| crystal | case | theory | remark | result |
|---|---|---|---|---|
| amorphous InGaZnO4 (cooled at 270 K/ps) | interstitial H (charge 0; as H on metal; nearest metals Zn at 1.8 Å, Ga at 2.0 Å, Zn at 2.7 Å, In at 3.1 Å and Ga at 3.1 Å) | HSE06 on r2SCAN geometries | not checked against measurements; a learned potential made the glass; the structure isn't a minimum in HSE06; this form is never the stable one in HSE06 | standard deviation of the whole ESR pattern from In, Ga and H hyperfine splittings 20.6 mT; standard deviation of the whole ESR pattern from In, Ga and H hyperfine splittings (without the nucleus that adds most) 7.7 mT; participation ratio of the spin (as a share of a cell of about 170 atoms) 0.028 |
| amorphous indium gallium zinc oxide with an atomic ratio of In:Ga:Zn = 1:3:6 | O vacancy holding one H (charge 0; as H on metal; the missing O was bonded to 1 Ga and 2 Zn; nearest metals Ga at 1.7 Å, Zn at 1.8 Å, Zn at 2.2 Å, Zn at 2.6 Å and Ga at 3.2 Å) | DFT (r2SCAN) | not checked against measurements; a learned potential made the glass; this form is never the stable one in HSE06 | standard deviation of the whole ESR pattern from In, Ga and H hyperfine splittings 92.2 mT; standard deviation of the whole ESR pattern from In, Ga and H hyperfine splittings (without the nucleus that adds most) 12.2 mT; participation ratio of the spin (as a share of a cell of about 150 atoms) 0.043 |